DFT results

1. Zr2CN [R-3m], Hf substituting for Zr, 12.5% Hf: PBE N(E) within ~0.4 eV of EF 0.255 states/eV per atom
2. NbMoS2Se2 [P-6m2]: GFN1-xTB (tight binding) N(E) within ~0.4 eV of EF 0.535 states/eV per atom
3. tetragonal SrYCoO4 [I4mm], calcium-on-strontium substitution (CaSr), site fraction 1/5: PBE N(E) within ~0.4 eV of EF 0.280 states/eV per atom
4. trigonal ordered WNbSe1.5S0.5Te2 [P3m1]: rVV10 (remark: doubtful: the average over energy may be far from the value at the Fermi level itself, and can even change the other way) N(E) within ~0.4 eV of EF 0.459 states/eV per atom
5. HfSiTe [P4/nmm], neutral Hf vacancy, 24-atom cell: LDA N(E) within ~0.4 eV of EF 0.392 states/eV per atom
6. trigonal ordered Si0.5Sn0.5 [P3m1], antimony-on-tin substitution (SbSn) (site 1 of 3), site fraction 1/12: AM05 (remark: doubtful) N(E) within ~0.4 eV of EF 0.230 states/eV per atom
7. hexagonal NbMoS4 [P-6m2], (0001) biaxial strain, ε∥ = +3%: PBE (remark: doubtful) N(E) within ~0.4 eV of EF 0.373 states/eV per atom
8. trigonal ordered Sn0.125Ge0.625Si0.25 [P3m1], thallium-on-tin substitution (TlSn), site fraction 1/4: r2SCAN N(E) within ~0.4 eV of EF 0.075 states/eV per atom
9. AgSb [P4/mmm]: r2SCAN N(E) within ~0.4 eV of EF 0.390 states/eV per atom
10. trigonal ordered NbSSe0.5Te0.5 [P3m1], neutral selenium vacancy (VSe), supercell of 24 atoms: PBE (remark: doubtful) N(E) within ~0.4 eV of EF 0.608 states/eV per atom
11. Si3GeSn2 [Imm2], neutral Si interstitial, 30-atom cell: PBEsol N(E) within ~0.4 eV of EF 0.169 states/eV per atom
12. orthorhombic Li2Mg2BiAs [Pmm2]: PBEsol N(E) within ~0.4 eV of EF 0.135 states/eV per atom
13. cubic Li2AgSn [Fm-3m], lead-on-tin substitution (PbSn), site fraction 1/8: r2SCAN N(E) within ~0.4 eV of EF 0.264 states/eV per atom
14. tetragonal ordered CdTe0.5Se0.5 [P4/mmm]: PBEsol+D3 (remark: doubtful) N(E) within ~0.4 eV of EF 0.279 states/eV per atom
15. orthorhombic Ba2LaCu2TlO7 [Pmm2], neutral oxygen vacancy (VO) (site 4 of 4), supercell of 26 atoms: PBE N(E) within ~0.4 eV of EF 0.204 states/eV per atom
16. rhombohedral Ta2Nb2C3 [R3m], molybdenum-on-niobium substitution (MoNb) (3-fold site), site fraction 1/8: r2SCAN+rVV10 N(E) within ~0.4 eV of EF 0.346 states/eV per atom
17. Zr2Ni [I4/mcm], Cu substituting for Ni, under +1.2% of biaxial strain in the (001) plane, 25% Cu: PBE+SOC N(E) within ~0.4 eV of EF 1.074 states/eV per atom
18. monoclinic ordered TiSi0.75Ge0.25 [P2/m], neutral germanium-on-silicon antisite (GeSi) (next to 2 Ge, 2 Si and 8 Ti), supercell of 32 atoms: RPBE N(E) within ~0.4 eV of EF 0.644 states/eV per atom
19. ZrTiH2 [Pm]: revPBE N(E) within ~0.4 eV of EF 0.635 states/eV per atom
20. TiMoPd2Si4 [P4/mmm], Au substituting for Pd (next to 2 Pd, 8 Si and 4 Ti), 1 in 8: PBE N(E) within ~0.4 eV of EF 0.479 states/eV per atom
21. HfZr7N8 [C2/m]: LDA N(E) within ~0.4 eV of EF 0.310 states/eV per atom
22. FeB-type TiSi, germanium-on-silicon substitution (GeSi), x_Ge = 6.25%: PBE N(E) within ~0.4 eV of EF 0.404 states/eV per atom
23. tetragonal Zr2TaC2N [I4/mmm], tungsten-on-zirconium substitution (WZr), site fraction 1/10: AM05 N(E) within ~0.4 eV of EF 0.299 states/eV per atom
24. trigonal TiMo3C2N2 [P3m1]: LDA N(E) within ~0.4 eV of EF 0.457 states/eV per atom, largest single-site spin moment (m_max) 0.000 μ_B
25. tetragonal Sr2ZrRuO6 [I4/m], fluorine-on-oxygen substitution (FO) (6-fold site), x_F = 16.7%: LDA N(E) within ~0.4 eV of EF 0.416 states/eV per atom, spin polarization near the Fermi level -42.32 %, total spin magnetic moment of the cell 0.958 μ_B, largest single-site spin moment (m_max) 0.630 μ_B
26. NaTl-type LiCd: PW91 N(E) within ~0.4 eV of EF 0.338 states/eV per atom
27. Ti2TaVO8 [Pmm2]: PBE N(E) within ~0.4 eV of EF 0.263 states/eV per atom, spin polarization near the Fermi level 51.57 %, largest single-site spin moment (m_max) 1.501 μ_B
28. tetragonal BaAl4 [I4/mmm], neutral barium vacancy (VBa), 25-atom simulation cell, +1.5% equibiaxial strain parallel to (001): PBEsol N(E) within ~0.4 eV of EF 0.319 states/eV per atom
29. rhombohedral TaSiC2 [R3m], nitrogen-on-carbon substitution (NC) (next to 3 Si and 1 Ta), site fraction 1/14: PBE N(E) within ~0.4 eV of EF 0.360 states/eV per atom
30. rhombohedral ordered Sn0.25Ge0.625Si0.125 [R3m], neutral germanium vacancy (VGe) (site 1 of 5), supercell of 32 atoms: PBEsol N(E) within ~0.4 eV of EF 0.238 states/eV per atom
31. NbWS4 [P-6m2], Mo substituting for W, 1 in 4: rev-vdW-DF2 N(E) within ~0.4 eV of EF 0.364 states/eV per atom
32. hexagonal ordered NbS0.5Se1.5 [P-6m2]: PBE+D3(BJ) (remark: doubtful) N(E) within ~0.4 eV of EF 0.715 states/eV per atom